First-principles data

SiCl2I* → SiClI* + Cl* on the Si-terminated tetragonal MoSi2(112) surface was studied in RPBE//rev-vdW-DF2 (remark: not checked against measurements), where its ΔE of reaction with adsorbates at infinite separation equals -0.22 eV.